DFT results

ordered NbMoSe₂.₅S₀.₅ (#6), (001) biaxial strain, ε = +0.8%
functional: DFT (PBE)
volume: 20 Å³/atom

ordered Re₃Si₀.₅Ge₀.₅C (#123)
functional: DFT (PBEsol)
formation energy: 0.5 eV/atom

ordered PbS₀.₂Se₀.₄Te₀.₄ (#160), (0001) biaxial strain, ε = -1.2%
functional: PET-OMat-S (machine-learned potential)
volume: 31 Å³/atom

VSeTe, sheet, +3% uniaxial strain along a shortest lattice vector
functional: DFT (PBEsol)
remark: doubtful: the gap is so narrow that the bands may be inverted
hole mass (harmonic mean over directions): 3.638 m_e